{"formula": "AlB2-type VB2", "sg": "P6/mmm", "case": "+3% uniaxial strain along [0001]", "xc": "DFT (r2SCAN)", "average transverse strain [%]": -0.409}
{"formula": "Ga2 Se6 Zn3", "sg": "R3", "case": "+1% uniaxial strain along [0001]", "xc": "DFT (r2SCAN)", "average transverse strain [%]": -0.204}
{"formula": "Mg2 O4 Si1", "sg": "P-3m1", "case": "+2.4% uniaxial strain along [1-100]", "xc": "DFT (r2SCAN)", "average transverse strain [%]": -0.604}
{"formula": "B1 Ga2 P3", "sg": "P3m1", "case": "+2.4% uniaxial strain along [0001]", "xc": "DFT (r2SCAN)", "average transverse strain [%]": -0.421}